{"compound": "Q³ α-cristobalite SiO2(101) surface (4.9 SiOH nm⁻²)", "system": "band of the Si-O stretch of OH bonded to Hf and Si (one mode per cell) at the reacting site after the step Hf-O-H* + SiH3(NiPr2) → Hf-O-SiH3* + HNiPr2 (earlier: HfCl4 binds at O-H and loses Cl as HCl, then H2O replaces the grafted group's Cl with OH, releasing HCl (three times)), slab model with a cell area of 1.6 nm²", "method": "GGA-PBEsol", "remark": "the product may have lower forms", "mean length of the stretching bonds [Å]": 1.679}